Calculated properties

CdZn₂Se₃ (P3m1, #156), (112̄0) facet, 8.3 Å film by PBE+D3(BJ) -> electron affinity 4.1 eV